Q: What does PBEsol give for bcc Mo Σ5 (210)[001] symmetrical tilt grain boundary with Ti impurity (one solute per 0.89 nm² of boundary area) (remark: the same calculation in r2SCAN missed its lab check)?
A: The segregation energy at the most stable site, relative to a substitutional site in bulk Mo (negative = favorable segregation) is 0.06 eV.

Q: What does r²SCAN+rVV10 on rev-vdW-DF2 geometries give for an ordered monolayer of the thiol C6H6S (R-SH → RS* + ½ H2, R = phenyl) on bare Cu(100) (4.51 molecules per nm², 2 per cell) (remark: not checked against measurements; without the metal adatoms that real thiolates bind)?
A: The average reaction energy per adsorbate (uncoated surface and gas as reference, negative = favourable) is -2.07 eV.